{"formula": "m-hafnia", "case": "S–Ba complex (S_{O}–Ba_{Hf}), charge +2, at a 3-fold site of O, C1 symmetry, atom: the defect's S, with 2 O, 3 Hf and 1 Ba as neighbours", "xc": "PBEsol at r2SCAN's lattice", "single-atom (Einstein) wavenumber (stiffest axis, with all other atoms held) [cm-1]": 524}